r²SCAN run on TlH2PO4 in P21/c finished: shear modulus = 11.5 GPa, Young's modulus = 30.4 GPa, Poisson ratio = 0.32, density = 4.87 g/cm³, hydrostatic bulk modulus = 27.1 GPa, universal anisotropy index = 0.84; vs measured: density = 4.726 g/cm³ (monoclinic)
r²SCAN run on Ta6RhIr in Pm-3, No. 200 finished: shear modulus = 127 GPa, Young's modulus = 326 GPa, Poisson ratio = 0.28, density = 16.9 g/cm³, hydrostatic bulk modulus = 249 GPa, universal anisotropy index = 0.56
r²SCAN run on Hf5TiRu4 in P4/mmm, No. 123 finished: shear modulus = 91.4 GPa, Young's modulus = 233 GPa, Poisson ratio = 0.27, density = 12.8 g/cm³, hydrostatic bulk modulus = 170 GPa, universal anisotropy index = 0.21
r²SCAN run on WPt3Cu2 in P4/mmm, No. 123 finished: shear modulus = 95.5 GPa, Young's modulus = 252 GPa, Poisson ratio = 0.32, density = 17.6 g/cm³, hydrostatic bulk modulus = 235 GPa, universal anisotropy index = 0.72